DFT results

Formula, Symmetry, Functional, Result
EuRa₂B₆O₁₂, R3̄, HSE06, calculated E_g^dir 1.98 eV
ZnAu₁₁Ba, C2/m, r2SCAN, L* value 83; a* coordinate in CIELAB color space 3; b* 12; C*_ab 13
Np₃CoRb₂O₁₂, P1, r2SCAN+U, "per-atom electron population of the occupied Np(5f) states 3.6; neptunium 5f band centre (filled states only, valence band top at zero) -1.71 eV; per-atom electron population of the occupied O(2p) states 4.5; oxygen 2p band centre (filled states only, valence band top at zero) -2.34 eV"
Ta2Al3, C2/m, r2SCAN, Ta 5d PDOS at E_F (states/eV/Ta atom) 0.62; Al 3p PDOS at E_F (states/eV/Al atom) 0.16
MnCuAsS₄, Imma, r2SCAN, per-atom electron population of the occupied Cu(3d) states 9.6; barycentre of the filled part of the Cu 3d band referenced to the Fermi energy -2.54 eV; per-atom electron population of the occupied Mn(3d) states 5.3; barycentre of the filled part of the Mn 3d band referenced to the Fermi energy -3.63 eV; per-atom electron population of the occupied As(4s) states 1.8; barycentre of the filled part of the As 4s band referenced to the Fermi energy -10.75 eV
V4ZnC2Sb, P-6m2, r2SCAN, density of states at the Fermi energy including spin-orbit interaction 0.47 per eV per atom
Zn₂Pt₃Y, P6/mmm, r2SCAN, nearest-neighbour bond length d(Pt–Zn) 2.54 Å; nearest-neighbour bond length d(Y–Zn) 3.17 Å
RhMo₅V₆, Immm, r2SCAN, ħω_p 5.34 eV; √⟨v_F²⟩ 5.33 ×10⁵ m/s; ρ_0λ product 9.78 ×10⁻¹⁶ Ω m²; minimum plasma frequency 5.10 eV; largest principal plasma frequency 5.68 eV; resistivity–mean free path product along the best axis 8.96 ×10⁻¹⁶ Ω m²